When C on Si's site in β-Si3N4 (space group P63/m) (charge +1, spin 1/2, about Cs symmetry, nucleus: Si with 4 N at 1.73 Å, 1.73 Å from the atom with the most spin) is calculated with DD-PBE0 on HSE06 geometries (remark: the isotropic part lacks core polarization), the ²⁹Si Fermi contact term is 31.9 MHz and the ²⁹Si anisotropic hyperfine parameter b (with A∥ = a + 2b) is 0.52 MHz. We ran r2SCAN on HSE06 geometries on interstitial Sc in diamond cubic Si (space group Fd-3m) (charge +2, spin 1/2, about C3v symmetry, nucleus: Si with 4 Si at 2.35 Å, 5.97 Å from the atom with the most spin, mean of 3 alike) (remark: the isotropic part lacks core polarization) and found that its ²⁹Si Fermi contact term is -14.4 MHz and its ²⁹Si anisotropic hyperfine parameter b (with A∥ = a + 2b) is -0.63 MHz. We ran DD-PBE0 on HSE06 geometries on Ge on Si's site next to interstitial H in 4H-SiC (space group P63mc) (4H polytype, charge 0, spin 1/2, on the quasi-cubic site of Si, about Cs symmetry, nucleus: Si with 4 C at 1.89 to 1.91 Å and 1 H at 1.93 Å, 1.93 Å from the atom with the most spin) (remark: this charge is never the stable one; the isotropic part lacks core polarization) and found that its ²⁹Si Fermi contact term is -33.7 MHz and its ²⁹Si anisotropic hyperfine parameter b (with A∥ = a + 2b) is 0.56 MHz. We ran r2SCAN on HSE06 geometries on the Au(Si) defect in alpha-quartz silicon dioxide (charge 0, spin 1/2, about C1 symmetry, nucleus: Si with 4 O at 1.60 to 1.65 Å, 1.65 Å from the atom with the most spin) (remark: the isotropic part lacks core polarization) and found that its ²⁹Si Fermi contact term is 14.4 MHz and its ²⁹Si anisotropic hyperfine parameter b (with A∥ = a + 2b) is -0.35 MHz.